DFT results

Task: estimate the rev-vdW-DF2 result for dissociation of adsorbed SiBr4 into SiBr3* and Br* on Si-terminated TaSi2(10-12).
Answer: Si-Br bond length in the transition state (breaking bond) 2.38 Å, imaginary frequency of the transition state (magnitude, rigid slab) 68 1/cm, net Bader charge on the adsorbate in the activated complex -0.21 e and ZPE correction to E_a,fwd -0.02 eV

Task: estimate the rev-vdW-DF2 result for the reaction SiBr2CH3* → SiBrCH3* + Br* on W(110) (remark: further bonds break past the saddle).
Answer: Si-Br bond length in the transition state (breaking bond) 2.69 Å, imaginary frequency of the transition state (magnitude, rigid slab) 39 1/cm, net Bader charge on the adsorbate in the activated complex -0.60 e and ZPE correction to E_a,fwd -0.07 eV

Task: estimate the rev-vdW-DF2 result for the splitting of adsorbed SiH3Br into adsorbed SiH3 and one bromine adatom on the silicon-terminated (210) face of TiSi (axis lengths b < c < a) (remark: it probably has a faster way to split).
Answer: Si-Br bond length in the transition state (breaking bond) 2.84 Å, imaginary frequency of the transition state (magnitude, rigid slab) 74 1/cm, net Bader charge on the adsorbate in the activated complex -0.79 e and ZPE correction to E_a,fwd -0.01 eV

Task: estimate the rev-vdW-DF2 result for dissociation of adsorbed SiBr3CH3 into SiBr2CH3* and Br* on Si-terminated Mo3Si(110) (remark: DFT didn't follow the whole path).
Answer: Si-Br bond length in the transition state (breaking bond) 2.36 Å, imaginary frequency of the transition state (magnitude, rigid slab) 84 1/cm, net Bader charge on the adsorbate in the activated complex -0.18 e and ZPE correction to E_a,fwd -0.01 eV